First-principles data

The removal of one surface atom as SiCl(g) on Cl/Si(100), coverage 6.8 Cl nm⁻², adsorbed on the clean p(2×2) buckled-dimer reconstruction (1.18 nm² cell) was studied in HSE06//r²SCAN+rVV10 (remark: not checked against measurements; an upper bound), where its removal energy (at the easiest site found, with any ligands taken from the surface) equals 5.99 eV.